* monoclinic Ge5SSeTe3 (Cm), [010] axis strained uniaxially by +1%: PBE E_strained − E_unstrained 0.483 meV per atom, σ (uniaxial, tension positive) 0.673 GPa
* W3MoO12 (P4mm), +1.6% biaxial strain in the (001) plane: PBE (remark: doubtful) E_strained − E_unstrained 9.197 meV per atom
* Sc3Al2N5 (R-3m), -0.5% uniaxial strain along [0001]: PET-MAD-S 1.6 (machine-learned potential) E_strained − E_unstrained 0.377 meV per atom, σ (uniaxial, tension positive) -2.442 GPa
* rhombohedral ZnSnO3 (R32), (0001) plane strained biaxially by +2.4%: PET-OMAD-S (machine-learned potential) E_strained − E_unstrained 12.65 meV per atom, average of the two in-plane principal stresses (tension taken as positive) 7.095 GPa
* hexagonal Ni6BSi2 (P-62m), (0001) plane strained biaxially by +1%: SevenNet-0 (machine-learned potential) E_strained − E_unstrained 0.774 meV per atom, average of the two in-plane principal stresses (tension taken as positive) 1.219 GPa
* Ta2WCo9 (R3m), +1.5% uniaxial strain along [0001]: EAM (force field) E_strained − E_unstrained 2.242 meV per atom, σ (uniaxial, tension positive) 3.904 GPa
* tetragonal LaYAl2O6 (I-42m), [001] axis strained uniaxially by -1.5%: MACE-MPA-0 (machine-learned potential) E_strained − E_unstrained 2.119 meV per atom, σ (uniaxial, tension positive) -4.231 GPa
* arsenopyrite-type RuSbS, [010] axis strained uniaxially by -0.75%: PET-MAD-S 1.6 (machine-learned potential) E_strained − E_unstrained 0.770 meV per atom, σ (uniaxial, tension positive) -1.855 GPa
* trigonal Ge15Si (P3m1), (0001) plane strained biaxially by +2.4%: PBE (remark: doubtful) E_strained − E_unstrained 11.82 meV per atom
* rhombohedral GeSiCSn (R3m), [0001] axis strained uniaxially by +2%: MACE-MPA-0 (machine-learned potential) E_strained − E_unstrained 3.033 meV per atom, σ (uniaxial, tension positive) 2.489 GPa
* tetragonal HfSnGe2O8 (I-4), ε = +1.6% along [001], all other strain components zero: PBEsol E_strained − E_unstrained 1.924 meV per atom, σ (uniaxial, tension positive) 4.191 GPa
* rhombohedral K2ClBr (R-3m), (0001) plane strained biaxially by -1%: MACE-MPA-0+D3(BJ) (machine-learned potential) E_strained − E_unstrained 0.510 meV per atom, average of the two in-plane principal stresses (tension taken as positive) -0.250 GPa
* Mn2FeO3 (P2/m), -2.25% biaxial strain in the (001) plane, other dimensions held: MACE-MPA-0 (machine-learned potential) E_strained − E_unstrained 14.37 meV per atom, average of the two in-plane principal stresses (tension taken as positive) -9.164 GPa
* orthorhombic TiSiO4 (Cmmm), (001) plane strained biaxially by -3%: rigid-ion Morse (force field) E_strained − E_unstrained 26.01 meV per atom, average of the two in-plane principal stresses (tension taken as positive) -15.61 GPa
* orthorhombic Sb2WO6 (Aea2), +4.5% biaxial strain in (010), no Poisson relaxation: PBEsol E_strained − E_unstrained 21.99 meV per atom, average of the two in-plane principal stresses (tension taken as positive) 4.229 GPa
* 2H-SnS2 (P-3m1), -0.8% biaxial strain in the (0001) plane: r2SCAN+D3(BJ) E_strained − E_unstrained 1.527 meV per atom, average of the two in-plane principal stresses (tension taken as positive) -1.347 GPa
* In2AsSb (P-4m2), -2.25% biaxial strain in the (100) plane: LDA E_strained − E_unstrained 9.581 meV per atom, average of the two in-plane principal stresses (tension taken as positive) -2.274 GPa
* trigonal InAlCO (P3m1), (0001) plane strained biaxially by +1.2%: PBEsol E_strained − E_unstrained 2.657 meV per atom, average of the two in-plane principal stresses (tension taken as positive) 2.686 GPa
* orthorhombic LaYHf2O7 (Imma), +1% biaxial strain in (100), no Poisson relaxation: SevenNet-l3i5 (machine-learned potential) E_strained − E_unstrained 3.321 meV per atom, average of the two in-plane principal stresses (tension taken as positive) 3.793 GPa
* Sn2SiGeSe8, two-dimensional (2D) nanosheet, strained +1.2% along both in-plane axes: PET-OMat-S (machine-learned potential) E_strained − E_unstrained 2.844 meV per atom, mean in-plane 2D stress (positive = tensile) 0.916 N/m
* orthorhombic Ca2CuO3 (Immm), strained +3.6% in shear between [001] and [100]: SevenNet-l3i5 (machine-learned potential) E_strained − E_unstrained 2.126 meV per atom, τ_shear 1.479 GPa
* orthorhombic IrNiSi2 (Pmn21), strained +2.25% in shear between [100] and [001]: MACE-MPA-0 (machine-learned potential) E_strained − E_unstrained 2.582 meV per atom, τ_shear 2.725 GPa
* rock-salt SnS, (001) plane strained biaxially by +1%: PBE E_strained − E_unstrained 2.004 meV per atom, average of the two in-plane principal stresses (tension taken as positive) 1.338 GPa
* cubic BaZrO3 (Pm-3m), +2.25% shear strain between [001] and [110]: rigid-ion Morse (force field) E_strained − E_unstrained 1.934 meV per atom, τ_shear 1.864 GPa
* Si3Ge2Sn (P3m1), +1.2% biaxial strain in the (0001) plane: PBEsol E_strained − E_unstrained 3.270 meV per atom, average of the two in-plane principal stresses (tension taken as positive) 1.906 GPa
* HfTi5N6 (C2/m), +1.6% uniaxial strain along [100], other dimensions held: MACE-MPA-0 (machine-learned potential) E_strained − E_unstrained 3.616 meV per atom, σ (uniaxial, tension positive) 7.070 GPa
* tetragonal Si3GeSn2 (I-4m2), strained +4.5% in shear between [001] and [110]: GFN1-xTB (tight binding) E_strained − E_unstrained 5.285 meV per atom, τ_shear 1.443 GPa
* spinel Na2MoO4, (001) plane strained biaxially by +1%: BLYP E_strained − E_unstrained 0.872 meV per atom, average of the two in-plane principal stresses (tension taken as positive) 0.929 GPa
* wurtzite CuCl, [1-100] axis strained uniaxially by +1%: PET-OMat-S+D3(BJ) (machine-learned potential) E_strained − E_unstrained 0.137 meV per atom, σ (uniaxial, tension positive) 0.242 GPa
* La3Ag3Si2Ge (P-6), -0.5% biaxial strain in the (0001) plane: PBEsol E_strained − E_unstrained 0.470 meV per atom, average of the two in-plane principal stresses (tension taken as positive) -0.552 GPa
* orthorhombic IrCo2NiAl4 (Pmmm), (001) plane strained biaxially by -1.5%: r2SCAN (remark: doubtful) E_strained − E_unstrained 5.031 meV per atom, average of the two in-plane principal stresses (tension taken as positive) -4.235 GPa
* orthorhombic BaTiO3 (Amm2), (010) plane strained biaxially by +1%: rigid-ion Morse (force field) (remark: doubtful) E_strained − E_unstrained 2.728 meV per atom, average of the two in-plane principal stresses (tension taken as positive) 3.352 GPa